When MnAlO4 [I41md] is calculated with r2SCAN+U, the Mn 3d contribution to N(EF) in states per eV per Mn atom is 0.17, the Al 3p contribution to N(EF) in states per eV per Al atom is 0.007 and the O 2p contribution to N(EF) in states per eV per O atom is 0.42.
When RbTaCl6 [C2/c] is calculated with r2SCAN+rVV10, the VB1–VB2 splitting is 0.00 eV.